Calculated properties

M-phase (P21/c) HfO$_{2}$ ($\bar{1}$01) film with 8 layers of metal ions and vacuum on both sides, surface loading of 3 H$_{2}$O for every 35 Å² of each face by r²SCAN+rVV10 (remark: not checked against measurements) -> average bond length d$_{avg}$ in cation layer 1 from the surface (mean of both sides of the slab) 2.123 Å, average bond length d$_{avg}$ in cation layer 2 from the surface (mean of both sides of the slab) 2.118 Å, average bond length d$_{avg}$ in cation layer 3 from the surface (mean of both sides of the slab) 2.122 Å, average bond length d$_{avg}$ in cation layer 4 from the surface (mean of both sides of the slab) 2.123 Å
InSb (F-43m) with Zn on 6.25% of the In sites (9.0×10²⁰ cm⁻³), periodic array of neutral dopants, at the undoped r2SCAN+rVV10 lattice, no spin-orbit coupling by r2SCAN (remark: the same calculation in HSE06 missed its lab check) -> doping-induced increase in optical bandgap 0.613 eV, hole optical effective mass 0.402 m₀, bare plasma energy 1.76 eV
Mo growth on Mo(111) by thermal ALD, half-cycle A: MoO$_{2}$I$_{2}$, half-cycle B: H$_{2}$, doses: 10 Pa for 2 s then 100 Pa for 10 s, with 5 s purges by a mean-field microkinetic model on rev-vdW-DF2 (worse than guessing on published processes) (remark: this model missed its lab check; a real surface may go on oxidising; by-products leave only because the model's crowding weakens their binding; self-limited growth; the precursor alone deposits more if its residues can form a compound) -> net per-cycle Mo growth at 400 °C 4.3 atoms/nm²
amorphous LaAlO3, one Ar atom, at one cell's bottleneck, in a ring of 3 Al, 2 La and 5 O atoms, centred 1.95 Å from the nearest atom of the undisturbed glass, closest contact Ar to O 2.56 Å, at the transition state by r²SCAN+rVV10 (remark: a learned potential made the glass; bonds of the glass change) -> ω$_{harm}$ of the guest (highest mode, fixed host) 310 cm^-1, 2nd highest harmonic frequency of the guest (host atoms fixed) 190 cm^-1
bare W(110), W atom (bonded to 6 F) of intact adsorbed WF6, coverage 0.88 per nm² by RPBE ΔSCF on r²SCAN+rVV10 geometries (remark: its lab check passed, but had no case like this; at best metastable, as a reacted form is lower; less sure for a transition metal in a compound) -> E$_{B}$(W 4f7/2) (E$_{F}$ = 0, calibrated to one experimental line) 33.97 eV, W 4f7/2 chemical shift referenced to the substrate's own W 4f7/2 line 2.58 eV
fluorinated monoclinic ZrO2(-111), with 18.0 F per nm², reaction Zr* + 4 F* + 2 THF(g) → Zr vacancy + ZrF4(THF)2(g) at a top Zr atom (originally bonded to 6 F; already out on the surface, 6.4 Å from its lattice site), in a rebuilt form of the surface, 1.33 nm² cell by RPBE//r²SCAN+rVV10 (remark: not checked against measurements; the last uptake includes an O atom's return to its site; the surface has many rebuilt forms, and lower ones may exist; the surface is metastable, as it has a lower form) -> energy of the overall reaction per atom removed 0.14 eV
ferroelectric LiTaO$_{3}$, point defect $\mathrm{Co_{i}}$ by r²SCAN with HSE06 band edges (remark: a lower state may be missing) -> ZPL (h⁺ capture at q = +1) 3.49 eV, lattice relaxation energy for hole capture by the +1 charge state 1.00 eV, mean phonon energy E$_{ph}$ for capture of a hole by the +1 charge state 64 meV, Huang–Rhys factor (lower bound) for hole capture in the +1 charge state 15.6, classical barrier height E$_{b}$ for nonradiative h⁺ capture at q = +1 1.56 eV, emission linewidth at 300 K for hole capture by the +1 charge state 0.65 eV
wurtzite AlN in P6$_{3}$mc, No. 186, $\mathrm{Ge_{Al}}$-$\mathrm{B_{Al}}$ pair, charge +1, atom: N with 1 B at 1.78 Å, 1 Ge at 1.91 Å and 2 Al at 1.96 Å, 1.8 Å from the defect by HSE06 ΔSCF on r²SCAN geometries (remark: such values missed their lab check) -> N 1s core-level binding energy shift from the defect-free crystal 1.34 eV
TiB$_{2}$ in P6/mmm, No. 191, nitrogen trapped by the titanium vacancy, N in 2-fold B coordination by r2SCAN -> Bader charge on N -1.75 e, N Bader volume 10.4 Å³
Si-O hydrolysis step in acidic wet etching of low-k OSG (modeled by the Si(CH$_{3}$)$_{3}$-OH cluster) with aqueous H$_{3}$O⁺, direct reaction in 1 M etchant without forming an adduct, 3 extra explicit solvent waters by r²SCAN-D4/SMD//B3LYP-D4 (remark: this method missed its lab check; probably too high, as the hydronium must stay beside the bond) -> Gibbs energy change ΔG for forming the prereaction complex from the separated reactants at 25 °C 25.9 kJ mol⁻¹, Gibbs energy of the transition state relative to the separated reactants (Si-O forms and Si-O breaks, 25 °C) 74.0 kJ/mol
bond-breaking step CH$_{3}$OH* → CH$_{3}$O* + H* on oxygen-precovered rhodium (111), 11.9 O nm⁻², 1.01 nm² of surface per periodic cell by RPBE//rev-vdW-DF2 -> intrinsic activation energy of the surface step, from the adsorbed reactant 1.61 eV, reverse activation barrier from the separately adsorbed products 0.32 eV, E$_{a}$,app (from the gas-phase reactant) 1.50 eV, difference in gas-referenced transition-state energy between the covered and clean surfaces (covered − clean) 0.59 eV
MgZnSe2 in P-4m2, La on Mg's site, an ordered alloy by r²SCAN+rVV10 -> Bader charge on La for defect charge state q = +1 1.84 e
tetragonal SrTiO$_{3}$ in I4/mcm, No. 140, point defect $\mathrm{Ru_{Ti}}$, net magnetization 2 μB (q = 0), 1 μB (q = -1) by DD-r²SCAN + one-dimensional multiphonon theory with HSE06 coupling (remark: the carrier changes its orbital on the way; depends on the cell's size; may include a distortion of the host itself; from an extrapolated curve; other routes probably dominate; such values missed their lab check badly, and real capture can be far faster) -> direct non-radiative multiphonon capture cross-section for holes at 300 K, defect initially in charge state -1 3e-22 cm²
amorphous phase of In-Ga-Zn-O with 2:1:2 cation stoichiometry, O atom (bonded to 4 Zn at 1.92 to 1.98 Å), quenched structure 6, no defects by LAK on r²SCAN geometries (remark: such values missed their lab check; a learned potential made the glass) -> ¹⁷O C_Q -1.47 MHz
α-cristobalite SiO2(101) with 4.9 single silanols per nm², gain peak (mostly the O-H stretch of weakly hydrogen-bonded OH bonded to Hf and Si) in the infrared difference spectrum (after less before, reacting groups only, field normal to the surface, 20 cm-1 line width) of the step B-O-H* + HfCl4 → B-O-HfCl3* + HCl (earlier: BCl3 binds at O-H and loses Cl as HCl, then H2O replaces the grafted group's Cl with OH, releasing HCl (twice)), 1.6 nm² cell by r²SCAN+rVV10 (remark: not checked against measurements; the product may have lower forms) -> gain in integrated IR intensity per cell, taken as that of one line of matching height 1.2 km/mol
dimerized silicon (100)-(2×1) with one Si–H bond per dimer atom, reaction Si-H* + GaEt3 → Si-Et* + GaHEt2 (ligand's swap with surface hydrogen), calculated in a cell of 1.18 square nanometers by r²SCAN+rVV10 -> Δμ$_{⊥}$ per cell (TS minus unreacted surface, positive toward vacuum) 0.19 e Å, q$_{Hirshfeld}$(reacting Si) at the TS 0.12 e, q$_{Hirshfeld}$(reacting H) at the TS -0.09 e, q$_{Hirshfeld}$(reacting Ga) at the TS 0.33 e, q$_{Hirshfeld}$(reacting C) at the TS -0.14 e, μ$_{after}$ − μ$_{before}$ for the surface in this step (per cell, outward component, without any gaseous product) 0.13 e Å
CoAl in Pm$\bar{3}$m, No. 221, randomly distributed substitutional Al on Co sites, 24% of Co sites or 11.8 defects per 100 total sites, initial magnetic moments parallel by PBEsol -> mass density 5.35 g/cm³, volumetric strain with respect to the ideal crystal with an equal number of sites (error bar of at least 0.5 percentage points) 8.5 %
a-In-Zn-O (cation ratio In:Zn = 5:1), In atom (bonded to 5 O; 3.93 Å from the defect) at an O vacancy holding two H (charge +2; as one H on metal and a hydroxyl; the missing O was bonded to 2 In and 1 Zn; nearest metals Zn at 1.9 Å, In at 2.3 Å, In at 2.5 Å, Zn at 2.7 Å and In at 3.4 Å) by r2SCAN (remark: such values missed their lab check, which had only other elements; a learned potential made the glass; the sign means little, as η is near 1) -> ¹¹⁵In nuclear quadrupole coupling constant (C_Q) -212 MHz, EFG asymmetry parameter η 0.99
amorphous phase of Hf$_{2}$Si$_{2}$O$_{5}$N$_{2}$, reaction Hf-O + HCl → Hf-Cl + H-O of one molecule with one Hf-O bond, single typical site: bond length 2.22 Å, Hf under attack with 4 O and 2 N neighbors, departing O with 1 Si and 2 Hf neighbors at 93° and 135° to the bond by r²SCAN+rVV10 (remark: this method missed its lab check on reaction energies; a learned potential made the glass; other bonds change too; the search is unsure in glasses with a metal; the molecule splits at another bond first) -> reaction free energy ΔG (T = 25 °C, p = 1 bar for each gas) 0.36 eV, reaction free energy ΔG (T = 400 °C, p = 1 bar for each gas) 0.98 eV, reaction free energy ΔG (T = 900 °C, p = 1 bar for each gas) 1.78 eV
TaN in P$\bar{6}$m2, No. 187, point defect $\mathrm{Zn_{i}}$ by RPBE on r²SCAN geometries (remark: not checked against measurements) -> solution energy of Zn relative to bulk Zn 9.53 eV
reactant complex of the gas-phase ligand exchange Ta(N(CH3)2)5 + AlH(CH3)2 → TaH(N(CH3)2)4 + Al(N(CH3)2)(CH3)2, singlet spin state by PBE0-D3(BJ)//ωB97X-D3(BJ) (remark: not checked against measurements) -> ΔH_298 with respect to the isolated reactants -84.8 kJ mol⁻¹
amorphous phase of In-Ga-Zn-O with 1:1:2 cation stoichiometry, O atom (bonded to 2 In and 1 Ga; 2.72 Å from the defect) at an O vacancy with one H 3.1 Å away (charge -1; as H on metal; the missing O was bonded to 2 Ga and 1 Zn; the metals nearest to the vacant site are In at 1.8 Å, Zn at 2.1 Å, Ga at 2.7 Å, In at 3.0 Å and Ga at 3.1 Å) by r2SCAN (remark: such values missed their lab check; a learned potential made the glass; it may ionize in a larger cell; metals trap two of the electrons, and in HSE06 such forms are almost never as stable as charge +1) -> ¹⁷O C_Q 4.60 MHz, EFG asymmetry parameter η 0.32
reaction iPr-dad* → CH3CH(CH3)NCHCHNC(CH3)CH3* + H* on Ni/Si-terminated NiSi(010) (axes b < a < c), iPr-dad: 1,4-diisopropyl-1,4-diazabutadiene by rev-vdW-DF2 (remark: this method missed its lab check) -> intrinsic activation energy of the surface step, from the adsorbed reactant 0.81 eV, E$_{a}$,app (from the gas-phase reactant) -2.47 eV
unmodified ruthenium (0001), ordered monolayer of the thiol C6H5F9S (R-SH → RS* + ½ H2, R = 1H,1H,2H,2H-perfluorohexyl), 3.17 molecules/nm², 2 per cell by BEEF-vdW on rev-vdW-DF2 geometries (remark: not checked against measurements) -> energy of reaction per attached molecule starting from the unfunctionalised substrate and the gas (negative if downhill) -2.24 eV, substrate work function before coating 5.23 eV
C in Fd-3m, N on C's site next to Si on C's site, charge 0, spin 1/2, about Cs symmetry, nucleus: C with 4 C at 1.49 to 1.55 Å, 1.49 Å from the atom with the most spin by r²SCAN on HSE06 geometries -> spin-up minus spin-down electron count in the atom's Voronoi cell -0.009 electrons
an adatom of Pd on free-standing monolayer 1T-SnSe2 by HSE06 (remark: the adatom has sunk in, nearly as a split interstitial; such values missed their lab check) -> transition level ε(0/+) measured from the VBM 0.45 eV, transition level ε(0/+) measured down from the CBM 1.07 eV, charge-state transition energy E(+1/0) on the absolute vacuum scale -6.12 eV
the gas-phase dissociation AlCl2(iPr-amd)⁻ → AlCl2⁻ + iPr-amd, iPr-amd: N,N'-diisopropylacetamidinato by ωB97M-V//ωB97X-D3(BJ) (remark: not checked against measurements; the ion is at best metastable; a dipole-bound anion wouldn't show in this basis) -> reaction energy for dissociation at 0 K 3.03 eV
scission of surface-bound RuCl(CO)$_{2}$ into surface-bound RuCl(CO) and CO on the Al/Ru termination of RuAl(110) by optB88-vdW//rev-vdW-DF2 (remark: this method puts whole depositions too far uphill) -> ΔE$_{rxn}$ (species adsorbed separately) -0.18 eV
a-Ga-Zn-O (cation ratio Ga:Zn = 1:1), O atom (bonded to 2 Ga and 1 Zn; 3.02 Å from the defect) (the higher in coupling of 2 such) at an O vacancy holding two H (charge 0; as two H on metals; the missing O was bonded to 2 Ga and 1 Zn; nearest metals Ga at 1.8 Å, Ga at 2.1 Å, Zn at 2.1 Å, Ga at 3.5 Å and Zn at 3.7 Å) by LAK on r²SCAN geometries (remark: such values missed their lab check; a learned potential made the glass) -> ¹⁷O C_Q 6.10 MHz
wurtzite GaN in P6$_{3}$mc, No. 186, $\mathrm{V_{Ga}}$-$\mathrm{S_{N}}$ pair, charge 0, spin 1, about C1 symmetry, nucleus: S with 3 Ga at 2.25 to 2.29 Å, part of the defect, 3.07 Å from the atom with the most spin by r²SCAN on HSE06 geometries -> ³³S nuclear quadrupole coupling constant 4.37 MHz, spin-up minus spin-down electron count in the atom's Voronoi cell 0.057 electrons
the reaction Co(EtCp)2* → Co(cyclo[C(CHCH3)CHCHCHCH])(EtCp)* + H* on Si-terminated CoSi2(111) precovered with 4.0 CH3 per nm², 1.49 nm² cell by optB88-vdW//rev-vdW-DF2 (remark: the same calculation in rev-vdW-DF2 missed its lab check on clean surfaces' barriers; any barrier to entering the layer is left out) -> E$_{a}$,app (from the gas-phase reactant) -0.34 eV
reaction N2H4* → 2 NH2* on Ir(111) precovered with 2.5 Me-amd per nm², 1.61 nm² cell, Me-amd: N,N'-dimethylacetamidinate by harmonic transition-state theory on optB88-vdW//rev-vdW-DF2 (remark: the same calculation in rev-vdW-DF2 missed its lab check on clean surfaces' barriers; any barrier to entering the layer is left out) -> log10 of the reactive uptake coefficient at 300 °C, excluding site blocking by the layer 0.0